Calculated properties

harmonic transition-state theory on optB88-vdW//rev-vdW-DF2 gives the reaction HCHO* → HCO* + H* on Mo(110) precovered with 12.5 CO per nm² (1.12 nm² cell) (remark: the same calculation in rev-vdW-DF2 missed its lab check on clean surfaces' barriers; the barrier may be too high, as the path starts above the reactants' lowest state; any barrier to entering the layer is left out) a log10 γ (reaction probability per gas-phase collision with the surface, no blocking by the layer, 300 °C) of -2.9.
r²SCAN with a full core hole predicts that an O atom (neighbours Ga at 1.86 Å (which has 4 O), Zn at 2.07 Å (4 O), Zn at 2.19 Å (4 O), In at 2.20 Å (5 O); 2.89 Å from the defect) at an O vacancy (charge 0; the missing O was bonded to 1 In, 1 Ga and 2 Zn; nearest metals Zn at 1.8 Å, In at 1.9 Å, Zn at 1.9 Å, Ga at 2.5 Å and Zn at 3.4 Å) in amorphous InGaZnO_x (In/Ga/Zn molar ratio 1/1/2) (convolved with a 1 eV broadening function, energies calibrated on the observed peak of ZnO) (remark: not checked against measurements; a learned potential made the glass) has an O K-edge XAS peak cross-section (1st of 2 peaks) of 1.32 Mb and an O K-edge absorption cross section at the 2nd of 2 peaks of 1.02 Mb.
PBE0-D3(BJ)/SMD//B3LYP-D4 gives the aqueous cleavage of the Si-N bond of SiF3-N(SiH3)2 (a cluster model of silicon nitride) by F⁻ (4 further explicit waters, etchant at 1 mol/L, an alternative to the lowest path found, associative path) (remark: this method missed its lab check; rough, as a constrained structure stands in for a saddle; ωB97M-V's Si-N barriers are far below those from measured etch rates) a Δ‡G at 25 °C (greatest increase from the reactants or any preceding local minimum) of 51.2 kJ/mol.
HSE06 gives the (Sr_Hf + Sr_Hf) complex in HfO2 in Pca21 (charge -1, spin 1/2, about C1 symmetry, nucleus: Sr with 8 O at 2.33 to 2.96 Å, part of the defect, 2.33 Å from the atom with the most spin) (remark: the electron may be partly the host's own; the isotropic part lacks core polarization) a strontium-87 Fermi-contact hyperfine coupling of -19.3 MHz and a dipolar hyperfine coupling constant T of ⁸⁷Sr (A∥ = a_iso + 2T) of -6.98 MHz.